Computed values

Formula, Space group, Case, Method, Remark, Result
AlPd₂Ta, P4/mmm, biaxially strained by -1% in the (001) plane, r²SCAN, -, lowest optical phonon at the zone centre (negative if imaginary) 115.0 cm⁻¹
V₂Nb₂GeSi, P4mm, -, HSE, -, lowest optical phonon at the zone centre (negative if imaginary) 127.5 cm⁻¹
Cs3SO4H, P-43m, on the lattice of Cs3SO4F, SevenNet-0 (machine-learned potential), -, lowest optical phonon at the zone centre (negative if imaginary) -40.82 cm⁻¹
VTaCu₆Te₈, P4̄m2, -, r²SCAN, -, lowest optical phonon at the zone centre (negative if imaginary) 38.03 cm⁻¹; mean lattice thermal conductivity at 300 K 4.622 W/(m K); lattice thermal conductivity across the c axis at 300 K 4.534 W/(m K); lattice thermal conductivity along the c axis at 300 K 4.797 W/(m K); mean lattice thermal conductivity at 300 K with a single isotope of each element 4.688 W/(m K)
Ra2LaPO6, Fm-3m, -, r²SCAN, -, lowest optical phonon at the zone centre (negative if imaginary) 99.20 cm⁻¹; mean electronic relative permittivity 4.301; long-wavelength refractive index (mean over directions) 2.074; birefringence (extraordinary less ordinary index) 0.000
B20 RuGe, -, -, HSE, -, lowest optical phonon at the zone centre (negative if imaginary) 131.9 cm⁻¹
Ir₂ZnTe₄, Fd3̄m, -, r²SCAN, -, lowest optical phonon at the zone centre (negative if imaginary) 71.76 cm⁻¹; mean lattice thermal conductivity at 300 K 11.90 W/(m K); mean lattice thermal conductivity at 300 K with a single isotope of each element 12.22 W/(m K)
IrLiSe₂, P3̄m1, -, GAM, -, lowest optical phonon at the zone centre (negative if imaginary) 137.5 cm⁻¹
Sn₃Ge₄, R3̄m, -, r²SCAN, "metallic, and in good metals electrons carry most of the heat; the lattice part leaves out scattering by electrons, so may be too high", lowest optical phonon at the zone centre (negative if imaginary) 27.60 cm⁻¹; mean lattice thermal conductivity at 300 K 21.49 W/(m K); lattice thermal conductivity across the c axis at 300 K 23.34 W/(m K); lattice thermal conductivity along the c axis at 300 K 17.78 W/(m K); mean lattice thermal conductivity at 300 K with a single isotope of each element 23.25 W/(m K)
Cu3Ir4Pb2, P-3m1, -, r²SCAN, -, lowest optical phonon at the zone centre (negative if imaginary) 47.63 cm⁻¹
ZnNiRhCa₂, Imm2, under 3 GPa, GGA-PBEsol, -, lowest optical phonon at the zone centre (negative if imaginary) 113.9 cm⁻¹
PtMo₃Hf₂, R3̄m, -, GGA-PBEsol, -, lowest optical phonon at the zone centre (negative if imaginary) 81.51 cm⁻¹
Pd₃V₂, I4/mmm, -, HSE, -, lowest optical phonon at the zone centre (negative if imaginary) 88.50 cm⁻¹
TiWSiGe₃, Cm, -, PET-OMAD-S (machine-learned potential), -, lowest optical phonon at the zone centre (negative if imaginary) 133.5 cm⁻¹
NbLuSe₄, C2/c, -, SevenNet-l3i5 (machine-learned potential), -, lowest optical phonon at the zone centre (negative if imaginary) 50.96 cm⁻¹
MgGeO₃ ilmenite, -, biaxially strained by -3% in the (101̄0) plane, r²SCAN, -, lowest optical phonon at the zone centre (negative if imaginary) 212.6 cm⁻¹
TaNb₃AsBi₃, Pmm2, -1.2% axial strain in the [010] direction, MACE-MPA-0 (machine-learned potential), -, lowest optical phonon at the zone centre (negative if imaginary) 28.69 cm⁻¹
Mg₂SrH₆, P4/mmm, under 4 GPa, GGA-PBEsol, -, lowest optical phonon at the zone centre (negative if imaginary) 168.6 cm⁻¹; mean electronic relative permittivity 3.915; long-wavelength refractive index (mean over directions) 1.978; birefringence (extraordinary less ordinary index) -0.128
AlBiTe₃, P2₁/m, -, r²SCAN, -, lowest optical phonon at the zone centre (negative if imaginary) 17.67 cm⁻¹
Ga₂NbTiAs₂, P4mm, -, GGA-PBEsol, -, lowest optical phonon at the zone centre (negative if imaginary) 86.64 cm⁻¹
TaCs₃S₂Se₂, Fmm2, biaxially strained by +1% in the (001) plane, MACE-MPA-0 (machine-learned potential), -, lowest optical phonon at the zone centre (negative if imaginary) 28.44 cm⁻¹
ScGe, Cmcm, under +3% shear between [001] and [100], GGA-PBEsol, -, lowest optical phonon at the zone centre (negative if imaginary) 113.5 cm⁻¹
HfNi5, Cmmm, -, GGA-PBEsol, -, lowest optical phonon at the zone centre (negative if imaginary) 129.9 cm⁻¹
In₄Se₃S, R3m, "uniaxially strained by +1% along [112̄0], zero transverse strain", r2SCAN+D3(BJ), -, lowest optical phonon at the zone centre (negative if imaginary) 17.98 cm⁻¹